{"formula": "trigonal In5AlP4As2", "sg": "P3m1, #156", "xc": "PBEsol", "enthalpy of formation [eV per atom]": -0.23}
{"formula": "SiGe", "sg": "R3", "case": "at 2.5 GPa", "xc": "r2SCAN", "density of electronic states g(E) within roughly 0.2 eV on either side of the Fermi level [states/eV per atom]": 0.082}
{"formula": "tetragonal ScGaAl", "sg": "P4/nmm, #129", "xc": "LAK", "density of electronic states g(E) within roughly 0.2 eV on either side of the Fermi level [states/eV per atom]": 0.563}
{"formula": "B5P3Sb2", "sg": "R3m", "case": "+3% biaxial strain in the (0001) plane", "xc": "PBEsol", "mean atomic volume [Å3/atom]": 14.7}
{"formula": "trigonal AlB2N3", "sg": "P3m1, #156", "case": "(11-20) in-plane biaxial strain of +2%", "xc": "PET-OMAD-S (machine-learned potential)", "mean atomic volume [Å3/atom]": 7.6}
{"formula": "cubic YMgLa2", "sg": "Fm-3m, #225", "xc": "BLYP", "lowest Γ-point phonon frequency excluding acoustic modes (imaginary reported as negative) [1/cm]": 79.14}
{"formula": "orthorhombic Rb2SbF5", "sg": "Cmcm, #63", "xc": "PBEsol", "mean atomic volume [Å3/atom]": 18.9}
{"formula": "rhombohedral Ga4AlAs3Sb2", "sg": "R3m, #160", "case": "(10-10) in-plane biaxial strain of -1.2%", "xc": "r2SCAN", "remark": "doubtful: the gap is so narrow that the bands may be crossed or inverted", "calculated minimum direct energy gap [eV]": 0.032}
{"formula": "alpha-Ti", "sg": "P63/mmc", "case": "-1.2% biaxial strain in the (10-10) plane", "xc": "r2SCAN", "density of electronic states g(E) within roughly 0.2 eV on either side of the Fermi level [states/eV per atom]": 0.939, "average band velocity magnitude at E_F [10⁵ m/s]": 3.126, "E(ε) − E(0) [meV per atom]": 3.263, "average in-plane stress (tensile positive) [GPa]": -2.491}
{"formula": "Ag2AuSn2", "sg": "P3m1", "xc": "HSE06", "enthalpy of formation [eV per atom]": 0.04}
{"formula": "monoclinic Hf2ZrSSe5", "sg": "Cm, #8", "case": "(001) biaxial strain, ε_∥ = +2%, ε_⊥ = 0", "xc": "rVV10", "lowest Γ-point phonon frequency excluding acoustic modes (imaginary reported as negative) [1/cm]": 49.19}
{"formula": "trigonal Mg3Cd3Se2Te4", "sg": "P3m1, #156", "case": "(0001) in-plane biaxial strain of -0.5%", "xc": "r2SCAN", "remark": "without LO-TO splitting", "ω_max(Γ) [1/cm]": 304}
{"formula": "trigonal SnGe5Se5Te", "sg": "P3m1, #156", "xc": "r2SCAN", "lowest Γ-point phonon frequency excluding acoustic modes (imaginary reported as negative) [1/cm]": 28.87}
{"formula": "monoclinic BiSeBr", "sg": "P2_1/m, #11", "xc": "r2SCAN+D3(BJ)", "enthalpy of formation [eV per atom]": -0.72}
{"formula": "cubic Li6AsO5I", "sg": "F-43m, #216", "xc": "r2SCAN+D3(BJ)-ATM", "m_e* [m0]": 0.53}
{"formula": "orthorhombic Al3As2Sb", "sg": "Imm2, #44", "case": "(010) in-plane biaxial strain of +3%", "xc": "HSE06", "calculated minimum direct energy gap [eV]": 1.800}